Relaxed structures from a DFT study of Fe at the Σ5 (210)[001] symmetric tilt grain boundary in bcc Mo

They can include metastable forms and reference structures, such as a clean host or a free molecule. Learned potentials proposed many of the starting structures, and made any amorphous part.

A periodic cell (FeMo145, net moment 1.6 μB), relaxed in r2SCAN with the first 21 atoms held:
146
Lattice="12.6031 0 0 0 7.0453 0 0 0 26.1918" pbc="T T T"
Mo 9.452 1.679 0
Mo 4.401 1.765 0.131
Mo 6.965 1.769 0.29
Mo 2.405 4.184 1.033
Mo 5.536 4.225 1.046
Mo 8.645 4.182 1.039
Mo 11.814 4.15 1.012
Mo 0.781 6.439 1.406
Mo 10.29 6.401 1.434
Mo 7.126 6.347 1.508
Mo 3.927 6.376 1.476
Mo 11.779 6.347 24.684
Mo 2.375 6.376 24.716
Mo 5.52 6.439 24.786
Mo 8.614 6.401 24.758
Mo 0.765 4.225 25.146
Mo 3.897 4.184 25.158
Mo 7.091 4.15 25.18
Mo 10.26 4.182 25.152
Mo 11.94 1.769 25.902
Mo 1.901 1.765 26.061
Mo 11.817 1.411 2.283
Mo 2.429 1.398 2.373
Mo 5.533 1.376 2.487
Mo 8.664 1.382 2.458
Mo 0.812 3.511 3.031
Mo 10.241 3.512 3.046
Mo 3.977 3.519 3.07
Mo 7.096 3.513 3.094
Mo 2.38 5.645 3.703
Mo 8.683 5.637 3.738
Mo 11.834 5.648 3.672
Mo 5.53 5.639 3.753
Mo 0.801 0.669 4.409
Mo 10.264 0.67 4.436
Mo 3.95 0.675 4.457
Mo 7.107 0.673 4.472
Mo 2.375 2.805 5.146
Mo 11.829 2.804 5.123
Mo 5.529 2.812 5.204
Mo 8.678 2.805 5.186
Mo 0.802 4.904 5.823
Mo 10.254 4.903 5.834
Mo 3.955 4.91 5.852
Mo 7.105 4.915 5.877
Mo 2.375 7.007 6.543
Mo 11.827 7.008 6.525
Mo 5.527 7.014 6.599
Mo 8.682 7.01 6.587
Mo 0.798 2.058 7.238
Mo 3.948 2.073 7.282
Mo 7.102 2.079 7.29
Mo 10.254 2.071 7.268
Mo 2.375 4.166 7.934
Mo 11.827 4.165 7.92
Mo 5.525 4.182 7.998
Mo 8.682 4.179 7.984
Mo 0.797 6.304 8.647
Mo 3.959 6.315 8.679
Mo 7.103 6.318 8.712
Mo 10.243 6.314 8.663
Mo 2.368 1.321 9.398
Mo 5.529 1.341 9.444
Mo 8.67 1.342 9.428
Mo 11.828 1.324 9.387
Mo 0.793 3.434 9.994
Mo 10.276 3.469 10.048
Mo 3.918 3.471 10.06
Mo 7.099 3.492 10.069
Mo 11.836 5.589 10.645
Mo 2.355 5.585 10.658
Mo 5.466 5.6 10.819
Mo 8.75 5.605 10.791
Mo 10.256 0.619 11.647
Mo 3.927 0.61 11.663
Mo 7.085 0.594 11.696
Mo 2.329 2.711 12.057
Mo 11.852 2.701 12.056
Mo 5.497 2.876 12.073
Mo 8.689 2.873 12.067
Mo 0.782 0.343 12.329
Fe 0.767 4.817 12.456
Mo 3.093 5.28 13.119
Mo 11.023 5.274 13.09
Mo 5.725 5.301 13.337
Mo 8.375 5.3 13.295
Mo 3.974 2.89 14.126
Mo 7.08 2.864 14.135
Mo 10.187 2.891 14.123
Mo 0.783 2.994 14.123
Mo 2.363 0.724 14.568
Mo 5.503 0.722 14.6
Mo 8.655 0.71 14.586
Mo 11.793 0.722 14.557
Mo 0.774 5.733 15.152
Mo 3.953 5.701 15.5
Mo 10.193 5.696 15.476
Mo 7.077 5.696 15.573
Mo 2.362 3.594 16.112
Mo 11.792 3.591 16.108
Mo 5.514 3.56 16.177
Mo 8.633 3.557 16.169
Mo 0.773 1.432 16.738
Mo 3.926 1.435 16.813
Mo 7.073 1.431 16.838
Mo 10.223 1.431 16.801
Mo 2.332 6.398 17.48
Mo 8.654 6.386 17.547
Mo 11.818 6.397 17.47
Mo 5.497 6.386 17.556
Mo 0.775 4.276 18.161
Mo 3.923 4.263 18.247
Mo 10.228 4.262 18.23
Mo 7.074 4.246 18.294
Mo 8.648 2.138 18.945
Mo 11.799 2.149 18.895
Mo 2.348 2.152 18.903
Mo 5.495 2.139 18.953
Mo 0.775 0.038 19.582
Mo 3.918 0.034 19.646
Mo 10.226 0.032 19.628
Mo 7.071 0.03 19.678
Mo 2.346 4.975 20.328
Mo 11.804 4.974 20.315
Mo 5.496 4.962 20.377
Mo 8.651 4.964 20.366
Mo 0.77 2.869 20.978
Mo 3.917 2.859 21.04
Mo 10.223 2.86 21.014
Mo 7.069 2.854 21.079
Mo 2.349 0.721 21.734
Mo 11.8 0.719 21.717
Mo 5.496 0.716 21.785
Mo 8.637 0.713 21.767
Mo 0.773 5.676 22.44
Mo 3.92 5.681 22.487
Mo 7.069 5.684 22.526
Mo 10.224 5.675 22.466
Mo 8.664 3.544 23.144
Mo 11.815 3.546 23.094
Mo 2.327 3.554 23.112
Mo 5.489 3.542 23.159
Mo 0.767 1.402 23.701
Mo 10.242 1.409 23.734
Mo 3.868 1.42 23.815
Mo 7.081 1.43 23.914

A periodic cell (FeMo145, net moment 1.6 μB), relaxed in r2SCAN with the first 21 atoms held:
146
Lattice="12.6031 0 0 0 7.0453 0 0 0 26.1918" pbc="T T T"
Mo 9.452 1.679 0
Mo 4.401 1.765 0.131
Mo 6.965 1.769 0.29
Mo 2.405 4.184 1.033
Mo 5.536 4.225 1.046
Mo 8.645 4.182 1.039
Mo 11.814 4.15 1.012
Mo 0.781 6.439 1.406
Mo 10.29 6.401 1.434
Mo 7.126 6.347 1.508
Mo 3.927 6.376 1.476
Mo 11.779 6.347 24.684
Mo 2.375 6.376 24.716
Mo 5.52 6.439 24.786
Mo 8.614 6.401 24.758
Mo 0.765 4.225 25.146
Mo 3.897 4.184 25.158
Mo 7.091 4.15 25.18
Mo 10.26 4.182 25.152
Mo 11.94 1.769 25.902
Mo 1.901 1.765 26.061
Mo 11.822 1.411 2.282
Mo 2.426 1.398 2.375
Mo 5.529 1.378 2.488
Mo 8.662 1.383 2.456
Mo 0.814 3.513 3.034
Mo 10.243 3.512 3.044
Mo 3.974 3.523 3.077
Mo 7.093 3.513 3.089
Mo 2.378 5.649 3.717
Mo 8.682 5.635 3.725
Mo 11.837 5.65 3.671
Mo 5.527 5.64 3.754
Mo 0.802 0.676 4.419
Mo 10.267 0.666 4.426
Mo 3.944 0.676 4.457
Mo 7.102 0.675 4.47
Mo 11.832 2.804 5.124
Mo 2.376 2.808 5.159
Mo 5.522 2.813 5.204
Mo 8.68 2.805 5.173
Mo 0.806 4.905 5.827
Mo 10.258 4.905 5.832
Mo 3.948 4.918 5.867
Mo 7.099 4.912 5.863
Mo 11.837 7.009 6.525
Mo 2.372 7.014 6.572
Mo 5.518 7.015 6.598
Mo 8.68 7.008 6.56
Mo 10.256 2.058 7.245
Mo 0.8 2.072 7.261
Mo 3.944 2.082 7.282
Mo 7.098 2.075 7.288
Mo 8.676 4.168 7.944
Mo 11.831 4.166 7.921
Mo 2.37 4.181 7.974
Mo 5.524 4.184 7.996
Mo 0.807 6.314 8.658
Mo 3.946 6.319 8.706
Mo 7.087 6.319 8.683
Mo 10.25 6.306 8.654
Mo 2.374 1.34 9.424
Mo 5.513 1.345 9.441
Mo 8.675 1.325 9.407
Mo 11.823 1.324 9.386
Mo 10.248 3.436 9.998
Mo 0.766 3.469 10.043
Mo 3.94 3.493 10.064
Mo 7.121 3.475 10.064
Mo 11.81 5.586 10.646
Mo 8.685 5.589 10.662
Mo 2.296 5.603 10.793
Mo 5.58 5.607 10.813
Mo 0.777 0.62 11.647
Mo 3.943 0.595 11.692
Mo 7.106 0.615 11.667
Mo 8.706 2.709 12.063
Mo 11.786 2.706 12.056
Mo 2.345 2.876 12.063
Mo 5.536 2.881 12.072
Mo 10.248 0.343 12.333
Fe 10.259 4.82 12.46
Mo 7.923 5.276 13.117
Mo 12.598 5.284 13.094
Mo 2.636 5.3 13.3
Mo 5.286 5.307 13.327
Mo 0.836 2.893 14.12
Mo 3.943 2.866 14.133
Mo 7.049 2.891 14.129
Mo 10.241 2.996 14.126
Mo 2.363 0.715 14.581
Mo 5.517 0.719 14.598
Mo 8.656 0.726 14.572
Mo 11.828 0.725 14.559
Mo 10.243 5.733 15.157
Mo 0.823 5.699 15.48
Mo 7.065 5.7 15.497
Mo 3.942 5.697 15.571
Mo 8.652 3.592 16.119
Mo 11.824 3.595 16.107
Mo 2.379 3.561 16.163
Mo 5.498 3.559 16.176
Mo 10.234 1.432 16.744
Mo 0.785 1.436 16.795
Mo 3.938 1.433 16.833
Mo 7.087 1.434 16.818
Mo 2.358 6.39 17.539
Mo 8.678 6.398 17.489
Mo 11.793 6.4 17.47
Mo 5.519 6.387 17.555
Mo 0.782 4.264 18.225
Mo 10.235 4.276 18.167
Mo 3.941 4.248 18.285
Mo 7.091 4.263 18.255
Mo 2.358 2.141 18.936
Mo 8.657 2.151 18.912
Mo 11.805 2.152 18.895
Mo 5.515 2.14 18.954
Mo 0.773 0.035 19.619
Mo 10.225 0.037 19.592
Mo 3.94 0.03 19.662
Mo 7.091 0.035 19.663
Mo 8.66 4.971 20.34
Mo 11.8 4.976 20.314
Mo 2.355 4.969 20.353
Mo 5.515 4.963 20.377
Mo 0.772 2.863 20.997
Mo 10.225 2.868 20.994
Mo 3.931 2.856 21.057
Mo 7.082 2.86 21.062
Mo 2.359 0.716 21.75
Mo 11.798 0.72 21.717
Mo 5.509 0.717 21.784
Mo 8.647 0.719 21.751
Mo 0.775 5.673 22.45
Mo 3.933 5.68 22.496
Mo 7.081 5.689 22.517
Mo 10.225 5.679 22.455
Mo 2.331 3.549 23.123
Mo 11.813 3.546 23.093
Mo 8.669 3.55 23.132
Mo 5.498 3.543 23.159
Mo 0.768 1.401 23.705
Mo 10.242 1.411 23.73
Mo 3.876 1.417 23.822
Mo 7.091 1.434 23.91

A periodic cell (FeMo145, net moment 1.7 μB), relaxed in r2SCAN with the first 21 atoms held:
146
Lattice="12.6031 0 0 0 7.0453 0 0 0 26.1918" pbc="T T T"
Mo 9.452 1.679 0
Mo 4.401 1.765 0.131
Mo 6.965 1.769 0.29
Mo 2.405 4.184 1.033
Mo 5.536 4.225 1.046
Mo 8.645 4.182 1.039
Mo 11.814 4.15 1.012
Mo 0.781 6.439 1.406
Mo 10.29 6.401 1.434
Mo 7.126 6.347 1.508
Mo 3.927 6.376 1.476
Mo 11.779 6.347 24.684
Mo 2.375 6.376 24.716
Mo 5.52 6.439 24.786
Mo 8.614 6.401 24.758
Mo 0.765 4.225 25.146
Mo 3.897 4.184 25.158
Mo 7.091 4.15 25.18
Mo 10.26 4.182 25.152
Mo 11.94 1.769 25.902
Mo 1.901 1.765 26.061
Mo 11.818 1.412 2.285
Mo 2.422 1.398 2.371
Mo 5.533 1.377 2.485
Mo 8.669 1.385 2.458
Mo 0.808 3.513 3.034
Mo 3.974 3.519 3.068
Mo 7.097 3.512 3.089
Mo 10.243 3.519 3.056
Mo 2.373 5.645 3.703
Mo 5.531 5.636 3.74
Mo 8.685 5.64 3.739
Mo 11.832 5.653 3.687
Mo 0.796 0.676 4.419
Mo 3.945 0.67 4.444
Mo 10.265 0.672 4.44
Mo 7.109 0.674 4.471
Mo 2.37 2.805 5.143
Mo 11.826 2.807 5.138
Mo 5.526 2.809 5.191
Mo 8.684 2.809 5.187
Mo 0.793 4.905 5.825
Mo 3.947 4.912 5.848
Mo 7.111 4.911 5.864
Mo 10.257 4.911 5.852
Mo 2.361 7.01 6.542
Mo 5.528 7.01 6.569
Mo 8.688 7.014 6.59
Mo 11.825 7.014 6.553
Mo 0.793 2.073 7.261
Mo 3.944 2.06 7.256
Mo 7.105 2.073 7.288
Mo 10.255 2.079 7.273
Mo 2.367 4.168 7.93
Mo 5.528 4.169 7.955
Mo 8.679 4.182 7.989
Mo 11.828 4.179 7.962
Mo 0.784 6.315 8.656
Mo 3.946 6.309 8.665
Mo 7.113 6.317 8.686
Mo 10.253 6.316 8.696
Mo 2.369 1.326 9.396
Mo 5.52 1.326 9.414
Mo 8.682 1.341 9.438
Mo 11.818 1.341 9.414
Mo 3.94 3.438 10.006
Mo 0.818 3.469 10.043
Mo 7.07 3.473 10.064
Mo 10.249 3.49 10.055
Mo 2.375 5.59 10.648
Mo 5.507 5.587 10.67
Mo 8.623 5.599 10.814
Mo 11.895 5.607 10.782
Mo 0.797 0.624 11.645
Mo 7.075 0.612 11.669
Mo 10.233 0.596 11.686
Mo 2.393 2.706 12.059
Mo 5.479 2.714 12.064
Mo 8.649 2.88 12.073
Mo 11.834 2.878 12.06
Mo 3.927 0.344 12.332
Fe 3.909 4.82 12.469
Mo 1.56 5.282 13.087
Mo 6.234 5.287 13.132
Mo 8.863 5.309 13.334
Mo 11.517 5.306 13.283
Mo 0.731 2.896 14.119
Mo 7.121 2.893 14.127
Mo 10.227 2.868 14.131
Mo 3.93 2.994 14.13
Mo 2.338 0.725 14.559
Mo 5.509 0.73 14.579
Mo 8.644 0.722 14.593
Mo 11.804 0.711 14.577
Mo 3.921 5.734 15.162
Mo 0.739 5.698 15.473
Mo 7.095 5.701 15.506
Mo 10.223 5.697 15.565
Mo 2.338 3.592 16.112
Mo 5.506 3.594 16.124
Mo 8.659 3.562 16.172
Mo 11.781 3.56 16.159
Mo 0.771 1.435 16.794
Mo 3.923 1.431 16.753
Mo 7.068 1.437 16.819
Mo 10.218 1.434 16.823
Mo 2.366 6.398 17.475
Mo 5.477 6.398 17.495
Mo 8.639 6.39 17.55
Mo 11.803 6.391 17.533
Mo 0.777 4.264 18.223
Mo 3.924 4.275 18.179
Mo 10.219 4.248 18.274
Mo 7.064 4.264 18.258
Mo 8.635 2.141 18.946
Mo 11.799 2.14 18.929
Mo 2.352 2.152 18.902
Mo 5.492 2.153 18.919
Mo 0.785 0.036 19.619
Mo 3.927 0.038 19.608
Mo 10.212 0.03 19.646
Mo 7.055 0.036 19.663
Mo 2.356 4.976 20.326
Mo 5.491 4.971 20.349
Mo 11.801 4.97 20.341
Mo 8.636 4.966 20.367
Mo 0.774 2.865 20.997
Mo 3.921 2.867 21.019
Mo 10.214 2.858 21.032
Mo 7.061 2.861 21.063
Mo 2.357 0.722 21.733
Mo 11.796 0.715 21.733
Mo 5.492 0.722 21.767
Mo 8.629 0.715 21.769
Mo 0.778 5.675 22.45
Mo 3.925 5.687 22.476
Mo 7.062 5.689 22.516
Mo 10.216 5.674 22.475
Mo 8.658 3.545 23.145
Mo 11.814 3.543 23.105
Mo 2.332 3.555 23.112
Mo 5.487 3.55 23.144
Mo 0.771 1.402 23.705
Mo 10.238 1.409 23.74
Mo 3.872 1.421 23.812
Mo 7.074 1.435 23.91

A periodic cell (FeMo145, net moment 2.3 μB), relaxed in r2SCAN with the first 21 atoms held:
146
Lattice="12.6031 0 0 0 7.0453 0 0 0 26.1918" pbc="T T T"
Mo 9.452 1.679 0
Mo 4.401 1.765 0.131
Mo 6.965 1.769 0.29
Mo 2.405 4.184 1.033
Mo 5.536 4.225 1.046
Mo 8.645 4.182 1.039
Mo 11.814 4.15 1.012
Mo 0.781 6.439 1.406
Mo 10.29 6.401 1.434
Mo 7.126 6.347 1.508
Mo 3.927 6.376 1.476
Mo 11.779 6.347 24.684
Mo 2.375 6.376 24.716
Mo 5.52 6.439 24.786
Mo 8.614 6.401 24.758
Mo 0.765 4.225 25.146
Mo 3.897 4.184 25.158
Mo 7.091 4.15 25.18
Mo 10.26 4.182 25.152
Mo 11.94 1.769 25.902
Mo 1.901 1.765 26.061
Mo 11.82 1.42 2.276
Mo 2.432 1.41 2.374
Mo 5.534 1.389 2.49
Mo 8.662 1.395 2.457
Mo 0.816 3.528 3.031
Mo 10.243 3.528 3.045
Mo 3.979 3.538 3.077
Mo 7.097 3.531 3.096
Mo 2.385 5.666 3.704
Mo 8.685 5.656 3.729
Mo 11.839 5.668 3.666
Mo 5.534 5.658 3.754
Mo 0.806 0.696 4.407
Mo 10.268 0.692 4.427
Mo 3.954 0.7 4.458
Mo 7.107 0.698 4.477
Mo 2.384 2.836 5.146
Mo 11.834 2.832 5.112
Mo 5.531 2.84 5.211
Mo 8.68 2.834 5.18
Mo 0.809 4.938 5.816
Mo 10.258 4.936 5.827
Mo 3.96 4.945 5.861
Mo 7.107 4.945 5.877
Mo 2.385 0.005 6.543
Mo 11.834 0.003 6.512
Mo 5.532 0.008 6.61
Mo 8.683 0.003 6.569
Mo 0.807 2.109 7.237
Mo 3.958 2.117 7.29
Mo 7.103 2.116 7.303
Mo 10.257 2.108 7.253
Mo 2.384 4.219 7.933
Mo 11.835 4.214 7.9
Mo 5.534 4.216 8.017
Mo 8.683 4.219 7.963
Mo 0.807 6.356 8.632
Mo 10.252 6.354 8.649
Mo 3.969 6.359 8.692
Mo 7.103 6.357 8.709
Mo 2.386 1.397 9.384
Mo 8.676 1.392 9.405
Mo 11.832 1.396 9.355
Mo 5.534 1.389 9.492
Mo 0.789 3.52 10.01
Mo 10.274 3.516 10.028
Mo 3.95 3.519 10.087
Mo 7.101 3.523 10.103
Mo 11.833 5.663 10.611
Mo 2.363 5.647 10.652
Mo 8.723 5.638 10.715
Mo 5.525 5.615 10.853
Mo 0.829 0.7 11.599
Mo 10.222 0.677 11.62
Mo 4.006 0.625 11.695
Mo 7.057 0.599 11.722
Fe 5.505 2.812 12.043
Mo 11.833 2.827 12.05
Mo 2.345 2.865 12.055
Mo 8.702 2.859 12.061
Mo 0.626 5.287 12.816
Mo 10.656 5.287 12.941
Mo 3.11 5.364 13.113
Mo 8.156 5.289 13.208
Mo 5.601 5.11 13.39
Mo 3.972 2.818 14.103
Mo 7.053 2.786 14.104
Mo 0.797 2.899 14.104
Mo 10.195 2.872 14.124
Mo 11.819 0.607 14.498
Mo 2.32 0.659 14.517
Mo 5.484 0.693 14.556
Mo 8.673 0.676 14.552
Mo 0.79 5.629 15.379
Mo 3.947 5.643 15.534
Mo 10.169 5.638 15.452
Mo 7.057 5.65 15.547
Mo 2.368 3.514 16.123
Mo 8.618 3.507 16.148
Mo 11.79 3.522 16.116
Mo 5.503 3.491 16.162
Mo 0.764 1.382 16.753
Mo 3.921 1.382 16.801
Mo 7.068 1.381 16.816
Mo 10.22 1.383 16.784
Mo 5.496 6.342 17.545
Mo 8.649 6.346 17.529
Mo 2.337 6.352 17.509
Mo 11.796 6.351 17.491
Mo 0.769 4.214 18.2
Mo 10.22 4.213 18.223
Mo 3.922 4.207 18.253
Mo 7.069 4.204 18.274
Mo 2.343 2.109 18.91
Mo 5.494 2.097 18.948
Mo 8.643 2.102 18.931
Mo 11.793 2.11 18.9
Mo 0.768 7.044 19.598
Mo 3.918 7.043 19.649
Mo 10.217 7.042 19.619
Mo 7.07 7.041 19.671
Mo 2.344 4.94 20.338
Mo 11.796 4.94 20.32
Mo 5.496 4.931 20.37
Mo 8.646 4.933 20.357
Mo 0.767 2.834 20.989
Mo 3.917 2.83 21.045
Mo 10.218 2.831 21.012
Mo 7.067 2.828 21.074
Mo 2.349 0.695 21.738
Mo 11.795 0.694 21.719
Mo 5.496 0.691 21.781
Mo 8.635 0.69 21.762
Mo 0.77 5.654 22.442
Mo 3.921 5.661 22.487
Mo 7.068 5.666 22.523
Mo 10.219 5.656 22.462
Mo 2.326 3.534 23.119
Mo 8.662 3.527 23.144
Mo 11.811 3.529 23.098
Mo 5.489 3.524 23.159
Mo 0.766 1.386 23.706
Mo 10.238 1.395 23.736
Mo 3.869 1.406 23.817
Mo 7.079 1.421 23.913

A periodic cell (FeMo145, net moment 2.4 μB), relaxed in r2SCAN with the first 21 atoms held:
146
Lattice="12.6031 0 0 0 7.0453 0 0 0 26.1918" pbc="T T T"
Mo 9.452 1.679 0
Mo 4.401 1.765 0.131
Mo 6.965 1.769 0.29
Mo 2.405 4.184 1.033
Mo 5.536 4.225 1.046
Mo 8.645 4.182 1.039
Mo 11.814 4.15 1.012
Mo 0.781 6.439 1.406
Mo 10.29 6.401 1.434
Mo 7.126 6.347 1.508
Mo 3.927 6.376 1.476
Mo 11.779 6.347 24.684
Mo 2.375 6.376 24.716
Mo 5.52 6.439 24.786
Mo 8.614 6.401 24.758
Mo 0.765 4.225 25.146
Mo 3.897 4.184 25.158
Mo 7.091 4.15 25.18
Mo 10.26 4.182 25.152
Mo 11.94 1.769 25.902
Mo 1.901 1.765 26.061
Mo 11.819 1.422 2.281
Mo 2.432 1.409 2.37
Mo 5.536 1.39 2.489
Mo 8.665 1.395 2.458
Mo 0.815 3.528 3.03
Mo 10.244 3.53 3.048
Mo 3.98 3.537 3.072
Mo 7.099 3.531 3.096
Mo 2.384 5.665 3.703
Mo 5.535 5.657 3.749
Mo 8.686 5.657 3.735
Mo 11.838 5.668 3.667
Mo 0.805 0.696 4.406
Mo 10.267 0.693 4.432
Mo 3.954 0.699 4.453
Mo 7.111 0.698 4.477
Mo 2.383 2.834 5.139
Mo 11.834 2.834 5.118
Mo 5.536 2.84 5.207
Mo 8.684 2.833 5.184
Mo 0.808 4.938 5.815
Mo 10.258 4.936 5.836
Mo 3.961 4.945 5.851
Mo 7.111 4.944 5.877
Mo 2.385 0.005 6.538
Mo 11.834 0.002 6.515
Mo 5.536 0.004 6.595
Mo 8.685 0.006 6.586
Mo 0.806 2.107 7.236
Mo 3.958 2.115 7.277
Mo 7.111 2.115 7.304
Mo 10.256 2.108 7.268
Mo 2.385 4.216 7.925
Mo 11.836 4.215 7.906
Mo 5.54 4.222 7.997
Mo 8.687 4.215 7.981
Mo 0.806 6.354 8.631
Mo 3.97 6.359 8.676
Mo 7.111 6.356 8.71
Mo 10.251 6.353 8.663
Mo 2.383 1.395 9.377
Mo 5.54 1.386 9.442
Mo 11.831 1.395 9.358
Mo 8.682 1.396 9.455
Mo 0.792 3.519 10.009
Mo 3.943 3.523 10.057
Mo 7.128 3.529 10.099
Mo 10.265 3.509 10.055
Mo 2.364 5.655 10.639
Mo 11.834 5.655 10.619
Mo 5.535 5.629 10.822
Mo 8.741 5.631 10.752
Mo 0.817 0.703 11.595
Mo 10.219 0.657 11.641
Mo 7.104 0.598 11.728
Mo 3.997 0.65 11.661
Fe 8.719 2.793 12.027
Mo 11.824 2.82 12.049
Mo 2.341 2.869 12.056
Mo 5.514 2.889 12.077
Mo 0.684 5.284 12.802
Mo 10.732 5.298 12.99
Mo 3.178 5.381 13.083
Mo 8.226 5.116 13.222
Mo 5.663 5.273 13.379
Mo 7.073 2.773 14.112
Mo 10.165 2.835 14.095
Mo 0.778 2.903 14.1
Mo 3.957 2.875 14.125
Mo 2.301 0.647 14.522
Mo 11.807 0.621 14.488
Mo 8.667 0.66 14.524
Mo 5.462 0.7 14.586
Mo 0.771 5.627 15.367
Mo 10.158 5.63 15.462
Mo 3.932 5.654 15.542
Mo 7.072 5.657 15.546
Mo 2.351 3.522 16.13
Mo 8.616 3.493 16.14
Mo 11.771 3.516 16.103
Mo 5.503 3.516 16.174
Mo 0.756 1.381 16.748
Mo 3.91 1.394 16.81
Mo 7.064 1.386 16.821
Mo 10.21 1.378 16.772
Mo 8.641 6.343 17.527
Mo 2.328 6.356 17.514
Mo 11.789 6.352 17.487
Mo 5.49 6.349 17.55
Mo 0.761 4.214 18.195
Mo 10.213 4.208 18.218
Mo 3.914 4.214 18.26
Mo 7.066 4.207 18.276
Mo 2.337 2.113 18.913
Mo 5.488 2.103 18.949
Mo 8.637 2.1 18.931
Mo 11.787 2.11 18.896
Mo 0.763 0 19.596
Mo 3.913 0.001 19.649
Mo 10.212 7.043 19.618
Mo 7.065 7.043 19.672
Mo 2.339 4.942 20.338
Mo 11.791 4.941 20.319
Mo 5.491 4.934 20.372
Mo 8.642 4.933 20.356
Mo 0.762 2.835 20.988
Mo 3.913 2.831 21.047
Mo 10.214 2.832 21.011
Mo 7.064 2.83 21.074
Mo 2.345 0.696 21.739
Mo 11.792 0.695 21.719
Mo 5.492 0.693 21.783
Mo 8.632 0.69 21.762
Mo 0.766 5.655 22.443
Mo 3.917 5.663 22.488
Mo 7.065 5.667 22.524
Mo 10.216 5.655 22.461
Mo 2.324 3.535 23.118
Mo 8.661 3.527 23.144
Mo 11.808 3.528 23.097
Mo 5.487 3.526 23.16
Mo 0.764 1.387 23.706
Mo 10.237 1.395 23.735
Mo 3.868 1.407 23.819
Mo 7.079 1.421 23.913

A periodic cell (FeMo145, net moment 2.5 μB), relaxed in r2SCAN with the first 21 atoms held:
146
Lattice="12.6031 0 0 0 7.0453 0 0 0 26.1918" pbc="T T T"
Mo 9.452 1.679 0
Mo 4.401 1.765 0.131
Mo 6.965 1.769 0.29
Mo 2.405 4.184 1.033
Mo 5.536 4.225 1.046
Mo 8.645 4.182 1.039
Mo 11.814 4.15 1.012
Mo 0.781 6.439 1.406
Mo 10.29 6.401 1.434
Mo 7.126 6.347 1.508
Mo 3.927 6.376 1.476
Mo 11.779 6.347 24.684
Mo 2.375 6.376 24.716
Mo 5.52 6.439 24.786
Mo 8.614 6.401 24.758
Mo 0.765 4.225 25.146
Mo 3.897 4.184 25.158
Mo 7.091 4.15 25.18
Mo 10.26 4.182 25.152
Mo 11.94 1.769 25.902
Mo 1.901 1.765 26.061
Mo 11.82 1.42 2.282
Mo 2.429 1.408 2.372
Mo 5.532 1.388 2.487
Mo 8.663 1.393 2.455
Mo 0.813 3.526 3.033
Mo 10.244 3.525 3.046
Mo 3.976 3.535 3.073
Mo 7.096 3.528 3.091
Mo 2.379 5.663 3.707
Mo 5.531 5.656 3.745
Mo 8.685 5.653 3.73
Mo 11.837 5.664 3.667
Mo 0.801 0.693 4.411
Mo 10.268 0.688 4.429
Mo 3.948 0.695 4.452
Mo 7.106 0.694 4.468
Mo 2.375 2.829 5.146
Mo 11.831 2.831 5.127
Mo 5.527 2.838 5.202
Mo 8.682 2.828 5.176
Mo 0.803 4.932 5.821
Mo 10.259 4.931 5.831
Mo 3.952 4.94 5.853
Mo 7.106 4.941 5.866
Mo 2.378 0 6.543
Mo 11.832 7.04 6.52
Mo 5.526 7.044 6.59
Mo 8.681 7.043 6.564
Mo 0.799 2.101 7.247
Mo 3.947 2.109 7.277
Mo 7.105 2.109 7.288
Mo 10.258 2.099 7.259
Mo 2.375 4.211 7.936
Mo 11.831 4.217 7.941
Mo 5.529 4.217 7.993
Mo 8.684 4.211 7.955
Mo 0.8 6.349 8.641
Mo 10.251 6.348 8.653
Mo 3.956 6.351 8.679
Mo 7.098 6.351 8.69
Mo 11.827 1.348 9.393
Mo 2.373 1.383 9.381
Mo 5.525 1.375 9.436
Mo 8.677 1.383 9.396
Mo 0.77 3.523 10.016
Mo 10.279 3.519 10.027
Mo 3.932 3.518 10.055
Mo 7.113 3.521 10.066
Fe 11.825 5.673 10.573
Mo 2.325 5.648 10.655
Mo 8.738 5.645 10.684
Mo 5.523 5.625 10.832
Mo 0.817 0.68 11.63
Mo 10.229 0.663 11.648
Mo 3.976 0.63 11.665
Mo 7.072 0.62 11.679
Mo 11.825 2.83 12.047
Mo 2.329 2.871 12.045
Mo 5.514 2.894 12.079
Mo 8.712 2.865 12.053
Mo 0.546 5.289 12.794
Mo 10.582 5.275 12.855
Mo 3.023 5.354 13.13
Mo 8.101 5.321 13.169
Mo 5.549 5.271 13.391
Mo 7.067 2.836 14.131
Mo 0.803 2.918 14.099
Mo 3.953 2.853 14.126
Mo 10.209 2.897 14.113
Mo 11.812 0.613 14.487
Mo 2.314 0.663 14.523
Mo 8.688 0.669 14.543
Mo 5.497 0.703 14.597
Mo 0.798 5.642 15.372
Mo 10.188 5.644 15.411
Mo 3.938 5.661 15.551
Mo 7.07 5.662 15.562
Mo 2.367 3.525 16.135
Mo 8.631 3.519 16.149
Mo 11.799 3.53 16.115
Mo 5.504 3.522 16.178
Mo 0.77 1.39 16.753
Mo 3.924 1.397 16.816
Mo 7.075 1.395 16.827
Mo 10.224 1.388 16.774
Mo 2.338 6.361 17.512
Mo 8.658 6.355 17.526
Mo 11.8 6.359 17.486
Mo 5.501 6.354 17.557
Mo 0.773 4.224 18.201
Mo 10.225 4.223 18.216
Mo 3.926 4.22 18.266
Mo 7.076 4.215 18.282
Mo 2.346 2.116 18.915
Mo 8.648 2.11 18.93
Mo 11.797 2.116 18.898
Mo 5.499 2.108 18.953
Mo 0.769 0.006 19.599
Mo 10.222 0.004 19.615
Mo 3.921 0.006 19.655
Mo 7.076 0.004 19.674
Mo 2.347 4.947 20.341
Mo 11.798 4.947 20.32
Mo 5.5 4.939 20.375
Mo 8.651 4.94 20.357
Mo 0.768 2.839 20.99
Mo 10.221 2.837 21.01
Mo 3.92 2.836 21.05
Mo 7.071 2.834 21.077
Mo 2.351 0.699 21.741
Mo 11.797 0.699 21.719
Mo 5.499 0.696 21.785
Mo 8.639 0.695 21.761
Mo 0.771 5.658 22.444
Mo 3.923 5.666 22.491
Mo 7.071 5.671 22.525
Mo 10.222 5.66 22.462
Mo 2.327 3.537 23.12
Mo 8.664 3.532 23.143
Mo 11.812 3.531 23.097
Mo 5.491 3.529 23.161
Mo 0.766 1.388 23.707
Mo 10.24 1.398 23.735
Mo 3.87 1.409 23.819
Mo 7.082 1.423 23.915
